DFT results

| Compound | Space group | Theory | Bulk modulus [GPa] | experimental value |
|---|---|---|---|---|
| C9H12O3S | P21, #4 | r2SCAN+rVV10 | 13 | - |
| MgBi4O8 | P-1, #2 | DFT (r2SCAN) | 88 | - |
| ScY2CaAs4 | P2/m, #10 | DFT (r2SCAN) | 74 | - |
| Zr2Sr3O7 | I4/mmm, #139 | DFT (r2SCAN) | 140 | - |
| PtMg4Sr | Pmma, #51 | DFT (r2SCAN) | 40 | - |
| GaHfNi2 | Fm-3m, #225 | DFT (r2SCAN) | 176 | - |
| YZr2Fe9 | R-3m | DFT (r2SCAN) | 139 | - |
| double perovskite RuNiY2O6 | - | r2SCAN+U | 189 | - |
| ScZr12In3 | P4/mmm | DFT (r2SCAN) | 94 | - |
| C10H12BrNO3 | P21, #4 | r2SCAN+rVV10 | 13 | - |
| GaAgCu2Sc4 | R-3m, #166 | DFT (r2SCAN) | 92 | - |
| CaLa5Te6 | C2/m | r2SCAN+rVV10 | 57 | - |
| yttrium orthoaluminate | Cmcm, #63 | DFT (r2SCAN) | 125 | YAlO3 (Pnma): bulk modulus = 192 GPa |
| Ir2SrGe2 | I4/mmm, #139 | DFT (r2SCAN) | 105 | - |
| AlBiBa2Se5 | Cmc21, #36 | r2SCAN+rVV10 | 41 | - |
| Nb2HfC2 | Immm, #71 | DFT (r2SCAN) | 214 | - |
| GaZn2AgO4 | I-42m, #121 | DFT (r2SCAN) | 136 | - |
| AuPt3Ba2Si4 | P-4m2, #115 | DFT (r2SCAN) | 97 | - |
| CoFeAlO4 | P4122 | r2SCAN+U | 196 | - |
| ZrSc3Ag3S8 | R-3m, #166 | DFT (r2SCAN) | 66 | - |
| Ti2HfBa3O9 | P-3m1, #164 | DFT (r2SCAN) | 177 | - |
| Ti4CP2 | Pbam, #55 | DFT (r2SCAN) | 158 | - |
| Sc4GeSiN2 | P-6m2, #187 | DFT (r2SCAN) | 133 | - |
| VSi | P213 | DFT (r2SCAN) | 189 | - |